Computed values

trigonal Zr4Hf2CO5 in P3m1, same cell size and shape as Hf2Zr4CN5 | DFT (PBEsol) | mean NN distance 2.247 Å | average distance from the O site to its 6 nearest neighbors 2.286 Å
rhombohedral ordered Hf0.2Zr0.4Ti0.4N in R3m, +1.5% biaxial strain parallel to (0001), zero out-of-plane strain | DFT (PBEsol) | mean NN distance 2.213 Å | shortest N nearest-neighbour distance 2.156 Å | d_max from N to its first coordination shell 2.303 Å
orthorhombic hafnium vanadium silicide HfV3Si8 in Amm2, uniaxial [001] strain of +1.5%, laterally clamped | DFT (PBEsol) | mean NN distance 2.466 Å | shortest Hf nearest-neighbour distance 2.643 Å | d_max from Hf to its first coordination shell 2.850 Å
HfSnO4 in Pmmm, on the lattice of HfTiO4 | DFT (PBEsol) | mean NN distance 2.018 Å | average distance from the Sn site to its 6 nearest neighbors 2.021 Å
orthorhombic ordered YSc0.5In0.5N2 in Pmmm, +2.25% shear, axes [100] and [010] | DFT (PBE) | mean NN distance 2.356 Å | shortest In nearest-neighbour distance 2.378 Å | d_max from In to its first coordination shell 2.471 Å
AgCuIn in Cm, +3% biaxial strain in the (001) plane, other dimensions held | DFT (PBEsol) | mean NN distance 2.720 Å | shortest Cu nearest-neighbour distance 2.633 Å | d_max from Cu to its first coordination shell 3.578 Å
tetragonal hafnium zirconium cobalt boride HfZrCo6B in P4mm, -3.6% biaxial strain parallel to (100), zero out-of-plane strain | DFT (PBE) | mean NN distance 2.167 Å | shortest B nearest-neighbour distance 1.856 Å | d_max from B to its first coordination shell 1.931 Å
cubic LaAlO3 in Pm-3m, +0.75% shear strain between [110] and [001] | DFT (PBE) | mean NN distance 2.065 Å | shortest O nearest-neighbour distance 1.908 Å | d_max from O to its first coordination shell 1.908 Å
triclinic potassium lithium niobium oxide KLi4NbO5 in P-1, +3% biaxial strain parallel to (001), zero out-of-plane strain | DFT (PBEsol) | mean NN distance 2.014 Å | shortest Li nearest-neighbour distance 1.950 Å | d_max from Li to its first coordination shell 2.195 Å
monoclinic lanthanum yttrium ruthenium arsenide LaYRu4As4 in C2/m, same cell size and shape as LaYRu4P4 | DFT (PBE) | mean NN distance 2.521 Å | average distance from the As site to its 5 nearest neighbors 2.402 Å
cubic potassium selenide in Fm-3m, same cell size and shape as K2Te | DFT (r2SCAN) | mean NN distance 3.544 Å | average distance from the Se site to its 8 nearest neighbors 3.544 Å
trigonal ordered VSSe0.5Te0.5 in P3m1, same cell size and shape as Mo2S2SeTe | PBE+D3(BJ) | mean NN distance 2.458 Å | average distance from the V site to its 6 nearest neighbors 2.479 Å
monoclinic Au2GeO2 in C2/c, same cell size and shape as Ag2GeO2 | DFT (PBEsol) | mean NN distance 2.015 Å | average distance from the Au site to its 2 nearest neighbors 2.088 Å
rhombohedral ordered Cd0.2Zn0.8S0.8Se0.2 in R3m, +6.75% shear, axes [1-100] and [0001] | DFT (PBE) | mean NN distance 2.396 Å | shortest Zn nearest-neighbour distance 2.359 Å | d_max from Zn to its first coordination shell 2.479 Å
monoclinic ordered Mg0.75Zn0.25O in C2/m, +6.75% shear, axes [100] and [010] | DFT (PBEsol) | mean NN distance 2.047 Å | shortest O nearest-neighbour distance 2.041 Å | d_max from O to its first coordination shell 2.227 Å
trigonal lanthanum yttrium oxide La3YO6 in P3m1, uniaxial [1-100] strain of -3%, laterally clamped | DFT (PBE) | mean NN distance 2.353 Å | shortest La nearest-neighbour distance 2.303 Å | d_max from La to its first coordination shell 2.673 Å